{"formula": "β-Si₃N₄(0001) slab carrying 6.0 OH and 6.0 NH surface groups per nm²", "case": "reaction O-H* + MoO2Br2 → O-MoO2Br* + HBr, 1.50 nm² supercell, gas pressure 10 Pa", "xc": "transition-state theory on rev-vdW-DF2//r2SCAN+rVV10", "remark": "this method missed its lab check on sticking probabilities; the slab has a lower form", "Arrhenius activation energy for reaction from the adsorbed state (250 °C) [eV]": 0.87, "log10 of the rate constant from the adsorbed state in s⁻¹ at 250 °C": 5.2, "log10 of the reverse rate constant in s⁻¹ at 250 °C": 9.3, "log10 of the reactive uptake coefficient at 250 °C": -7.4}
{"formula": "bare Cu(111)", "case": "one impact of a neutral 5 eV H atom, incident along the normal, on a line that passes 0.71 Å from Cu at the top and 1.90 Å from Cu at the top, slab at 0 K, depths below the host's highest atom, negative above it", "xc": "r2SCAN molecular dynamics", "remark": "the total energy wasn't well conserved; one trajectory, not a mean; leaves out the loss to the electrons, which may be larger", "slab KE at t = 59.7 fs [eV]": 0.06}
{"formula": "a-InGaZnO (In:Ga:Zn = 4:2:3)", "case": "In atom (neighbours O at 2.11, 2.17, 2.19, 2.26 and 2.35 Å; H at 1.83 Å; nearest metal In at 3.03 Å; 1.83 Å from the defect) at an O vacancy holding one H (charge +1; as H on metal; the missing O was bonded to 3 In; nearest metals In at 2.0 Å, In at 2.5 Å, Zn at 2.8 Å, In at 2.9 Å and In at 3.3 Å)", "xc": "r2SCAN meta-GGA", "remark": "such values missed their lab check, which had only other elements; a learned potential made the glass", "QCC C_Q for In-115 [MHz]": 169, "quadrupole asymmetry parameter η": 0.21}
{"formula": "a-WO₃ with 4.1 OH/nm² (W native oxide model)", "case": "reaction O-H* + Ru(C6H6)(chd) → O-Ru(chd)(C6H6·H)* (Ru(C6H6)(chd) = (benzene)(1,3-cyclohexadiene)ruthenium), 1.46 nm² supercell, gas pressure 10 Pa", "xc": "transition-state theory on HSE06-D3(BJ)//r2SCAN+rVV10", "remark": "r2SCAN+rVV10 missed its lab check on sticking probabilities; a lower path may exist; one patch of a glass that a learned potential made; the product can fall back, so it assumes a further step that takes 1 s; with estimated vibrations", "log10 of net reaction events per site per second at 150 °C, disregarding competing reactions": -6.4, "log10 of net reaction events per site per second at 250 °C, disregarding competing reactions": -8.1, "log10 of net reaction events per site per second at 350 °C, disregarding competing reactions": -9.3, "log10 of net reaction events per site per second at 450 °C, disregarding competing reactions": -10.1}
{"formula": "monoclinic (P21/c) ZrO₂ with Al on 12.5% of cation sites and F on 6.25% of anion sites", "case": "σ = 0, single SQS configuration, Zr₂₈Al₄O₆₀F₄", "xc": "r2SCAN+rVV10", "remark": "not checked against measurements", "min(a_pc, b_pc, c_pc) [angstrom]": 5.097, "intermediate pseudocubic lattice parameter [angstrom]": 5.120, "longest edge of the pseudocubic cell [angstrom]": 5.349}
{"formula": "CF₃C(O)CC(CF₃)O* dissociation to CF₂C(O)CC(CF₃)O* + F* at the (211) surface of rhodium", "xc": "harmonic transition-state theory on optB88-vdW//rev-vdW-DF2", "remark": "the same calculation in rev-vdW-DF2 missed its lab check on barriers", "log₁₀ of the forward rate constant k_f (s⁻¹) at 200 °C": 5.7, "log₁₀ of the forward rate constant k_f (s⁻¹) at 300 °C": 7.0, "log₁₀ of the forward rate constant k_f (s⁻¹) at 400 °C": 8.0, "log10 of the reverse reaction rate per site in s⁻¹ at unit coverages and 300 °C": -2.3}
{"formula": "a vacancy of W beside a vacancy of S in free-standing monolayer 2H-WS2", "xc": "HSE06 hybrid DFT", "remark": "not checked against measurements", "binding energy (neutral pair from neutral constituents, energy released on pairing) [eV]": 2.14}
{"formula": "the gas-phase ligand exchange Al(C2H5)3 + Si2H6 → AlH(C2H5)2 + CH3CH2SiH2SiH3", "xc": "ωB97M-V//ωB97X-D3(BJ)", "κ_Eckart (highest TS, 100 °C)": 1.1, "κ_Eckart (highest TS, 200 °C)": 1, "κ_Eckart (highest TS, 300 °C)": 1, "κ_Eckart (highest TS, 400 °C)": 1}
{"formula": "gaseous SiH3(NsBu2)", "case": "name: (di-sec-butylamino)silane (DSBAS)", "xc": "r2SCAN-D4//ωB97X-D3(BJ)", "remark": "not checked against measurements", "vertical ionisation energy (VIE) [eV]": 7.64, "adiabatic ionization energy [eV]": 7.30}
{"formula": "aqueous [Ir(NH3)(H2O)5]³⁺", "case": "octahedral, singlet", "xc": "ωB97M-V/SMD//B3LYP-D4 with no outer waters", "Ir–N(ammine) Wiberg bond order": 0.55, "minimum iridium–water Wiberg bond index": 0.31, "max Wiberg BO for Ir–aqua bonds": 0.39}
{"formula": "gaseous NEt3", "case": "name: triethylamine", "xc": "r2SCAN-D4//ωB97X-D3(BJ)", "adiabatic ionization energy [eV]": 7.07}
{"formula": "Al(C2H5)3 adsorbed on Al-terminated γ-TiAl(110)", "xc": "rev-vdW-DF2", "remark": "this method missed its lab check; some starts fell apart, so it may be short-lived", "E_ad (negative = bound) [eV]": -1.15, "ΔE_f (vs. Al(s), CH₄(g), H₂(g)) [eV]": 3.26}
{"formula": "first intermediate in the aqueous oxidation of the Ge-Si bond of Ge(SiH3)(OH)2-SiH3 (a cluster model of SiGe) by H2O2", "case": "6 further explicit waters, etchant at 1 mol/L, multistep oxidation; at this point: with the bond whole", "xc": "ωB97M-V/SMD//B3LYP-D4", "Wiberg bond order (WBO) of the germanium–silicon bond to the leaving group": 0.34, "IAO partial charge of the central Ge [e]": 0.50, "IAO partial charge of the leaving silicon atom [e]": 0.86}
{"formula": "gas-phase reaction SiMe4 + HF → SiMe3F + CH4", "xc": "CCSD(T)//PBE0-D3(BJ)", "enthalpy of reaction at 298 K [kJ/mol]": -152.3}
{"formula": "gaseous SiClI3", "case": "name: chlorotriiodosilane", "xc": "binary-encounter-Bethe (BEB) theory on Hartree-Fock orbitals with an ωB97M-V threshold", "remark": "not checked against measurements", "total ionisation cross section σ_ion for 10 eV electrons [Å²]": 0.0906, "total ionisation cross section σ_ion for 12 eV electrons [Å²]": 1.49, "total ionisation cross section σ_ion for 15 eV electrons [Å²]": 5.00, "total ionisation cross section σ_ion for 20 eV electrons [Å²]": 10.4, "total ionisation cross section σ_ion for 30 eV electrons [Å²]": 16.6, "total ionisation cross section σ_ion for 50 eV electrons [Å²]": 20.3}
{"formula": "gallium nitride", "case": "Gaᵢ defect, in the q = +1 charge state", "xc": "r2SCAN meta-GGA", "remark": "such values missed their lab check, which had only other elements", "Ga 2p E_B(defective) − E_B(pristine) in the initial-state picture for an atom 0.0 Å from the defect centre [eV]": 1.07, "Ga 2p E_B(defective) − E_B(pristine) in the initial-state picture for an atom 2.3 Å from the defect centre [eV]": 0.63, "initial-state Ga 2p BE shift vs. the perfect crystal (avg. of 2 atoms, 2.4 Å from defect center) [eV]": 0.90, "initial-state Ga 2p BE shift vs. the perfect crystal (avg. of 2 atoms, 2.6 Å from defect center) [eV]": 0.68, "Ga 2p E_B(defective) − E_B(pristine) in the initial-state picture for an atom 2.7 Å from the defect centre [eV]": 0.81, "Ga 2p E_B(defective) − E_B(pristine) in the initial-state picture for an atom 3.5 Å from the defect centre [eV]": 0.27}
{"formula": "a-SiO₂ (4.1 OH/nm²)", "case": "C atom (in C3H10N, which has no bond to the surface; bonded to 3 H and C) of reacted HNEtMe (turned into C3H10N (with H from the slab, with no bond to the surface)), adsorption density 0.69 nm⁻²", "xc": "HSE06 ΔSCF on r2SCAN+rVV10 geometries", "remark": "its lab check passed, but had no case like this; one small patch, and a learned potential made the glass; the surface is metastable, as it has a lower form; other products may be lower", "C 1s core ionization energy (relative to the vacuum level of the surface with no adsorbate, calibrated using one experimental peak) [eV]": 290.93}
{"formula": "Nb(110) with 3.3 F/nm² on the terrace", "case": "etch step *NbO + *F → NbOF(g) (the Nb is an adatom, and takes F from the terrace), 1.23 nm² slab cell", "xc": "RPBE//r2SCAN+rVV10", "remark": "not checked against measurements; its electronic state is in doubt; the open-shell product is less sure", "overall activation barrier including product desorption (maximum energy increase from any state to a subsequent one) [eV]": 3.55}
{"formula": "bond-breaking step that turns adsorbed Si₃H₈ into adsorbed SiH₃SiHSiH₃ plus hydrogen adatom on Co/Si-terminated CoSi₂(110)", "xc": "harmonic transition-state theory on RPBE//rev-vdW-DF2", "remark": "an adsorbate has partly split; a lower path, on which other bonds change too, may exist; it probably has a faster way to split; only an estimate, as no saddle converged; a reactant or product has no intact minimum", "log10 of the reverse reaction rate per site in s⁻¹ at unit coverages and 300 °C": 2.1}
{"formula": "gas-phase reaction Ta(NEt)H3 → Ta(NEt)H2 + H", "xc": "a collision-limit estimate on CCSD(T)//PBE0-D3(BJ)", "remark": "not checked against measurements", "upper-bound log10 k(p→∞) at 200 °C, with k in s⁻¹": -20.5, "upper-bound log10 k(p→∞) at 300 °C, with k in s⁻¹": -14.0, "upper-bound log10 k(p→∞) at 400 °C, with k in s⁻¹": -9.4}
{"formula": "gaseous GaEtCl", "case": "name: chloro(ethyl)gallium", "xc": "binary-encounter-Bethe (BEB) theory on Hartree-Fock orbitals with an ωB97M-V threshold", "remark": "not checked against measurements", "maximum total ionisation cross section by electron impact [Å²]": 11.9, "peak position of the electron-impact ionization cross section [eV]": 71}
{"formula": "gaseous HfCl2(OtBu)⁻", "case": "singlet, anion of: (tert-butoxo)dichlorohafnium", "xc": "ωB97X-D3(BJ)", "zero-point vibrational energy [eV]": 3.461}
{"formula": "nickel monoaluminide", "sg": "Pm3̄m", "case": "migration of the hydrogen interstitial, in H₂ at 1 bar, quantum tunnelling not included, treated as a dilute solid solution with no compound phases", "xc": "r2SCAN+rVV10 + harmonic transition-state theory on rescaled r2SCAN geometries and vibrations", "remark": "not checked against measurements", "log10 permeability in atoms/(m·s) at 100 °C": 1.9, "log10 permeability in atoms/(m·s) at 400 °C": 9.8, "log10 permeability in atoms/(m·s) at 800 °C": 13.4}
{"formula": "gas-phase dissociative electron attachment e⁻ + SeH(vinyl) → Se(vinyl) + H⁻", "xc": "CCSD(T)//ωB97X-D3(BJ)", "remark": "not checked against measurements", "0 K thermochemical threshold energy [eV]": 2.39}
{"formula": "Mo(110) with adsorbed Mo(CO)₅", "xc": "RPBE//rev-vdW-DF2", "remark": "the same calculation in rev-vdW-DF2 missed its lab check", "ΔE_f [Mo(s), CH₄(g), H₂O(g), H₂(g) reference] [eV]": 7.60}
{"formula": "the gas-phase dissociation TiMeF3 → TiMeF2 + F", "xc": "r2SCAN-D4//ωB97X-D3(BJ)", "remark": "not checked against measurements", "D_0 [eV]": 6.29}
{"formula": "(311) silicon surface", "sg": "Fd3̄m", "case": "Si atom 1.20 Å beneath the outermost atom on one side of a stepped slab, thickness 18.0 Å, in-plane cell 7.69 Å × 13.33 Å, cell angle 73°", "xc": "r2SCAN meta-GGA", "QTAIM atomic charge [e]": 0.10, "minimum Si-Si distance [angstrom]": 2.306}
{"formula": "a-InGaZnO (In:Ga:Zn = 2:3:1)", "case": "O atom (bonded to 3 Ga; 3.40 Å from the defect) at interstitial H (charge -1; as H on metal; nearest metals Ga at 1.6 Å, In at 2.2 Å, Ga at 3.0 Å, Zn at 3.0 Å and Ga at 3.3 Å)", "xc": "r2SCAN meta-GGA", "remark": "not checked against measurements; a learned potential made the glass; usually not the lowest form at this charge; includes a lasting rearrangement of the glass; without the cell's charged background, about 0.2 eV higher per unit of positive charge; with the core hole its sign may differ", "initial-state O 1s binding energy relative to the average for oxygen in the defect-free film [eV]": 0.33, "initial-state oxygen 1s core-electron binding energy minus that of the same atom without the defect [eV]": 0.01}
{"formula": "polar orthorhombic (Pca21) HfO2", "case": "(011) film at -3% biaxial strain, uniform polarization reversal with oxygen crossing the cation planes, through Pbcm", "xc": "r2SCAN+rVV10", "remark": "this method missed its lab check; real films switch at far lower fields", "intrinsic coercive field from the maximum slope of the switching path, forward [MV/cm]": 16.8, "intrinsic coercive field for backward switching, from the steepest slope of the energy path [MV/cm]": 16.8}
{"formula": "added Sc atom in a-InGaZnO₄", "case": "charge state q = +3, electron chemical potential at midgap, average over the cells' most stable sites", "xc": "HSE06 on r2SCAN geometries", "remark": "not checked against measurements; a learned potential made the glass", "incorporation energy relative to an isolated Sc atom [eV]": -12.21}
{"formula": "gallium phosphide", "case": "W_{Ga} defect, N↑ − N↓ equivalent to 1 μB at q = 0 and 0 μB at q = -1", "xc": "HISS", "remark": "such values missed their lab check", "emission FWHM at 0 K for electron capture in charge state 0 [eV]": 0.12, "emission linewidth at 0 K for hole capture by the -1 charge state [eV]": 0.12}
{"formula": "C₂H₆(ads) → 2 CH₃(ads) on IrAl(110) with Al/Ir termination", "xc": "harmonic transition-state theory on rev-vdW-DF2", "remark": "this method missed its lab check on barriers", "log₁₀ of the forward rate constant k_f (s⁻¹) at 200 °C": -18.3, "log₁₀ of the forward rate constant k_f (s⁻¹) at 300 °C": -13.2, "log₁₀ of the forward rate constant k_f (s⁻¹) at 400 °C": -9.5, "log10 of the reverse reaction rate per site in s⁻¹ at unit coverages and 300 °C": -10.6, "log10 of the probability of reaction per surface impingement from the gas at 300 °C": -25.2}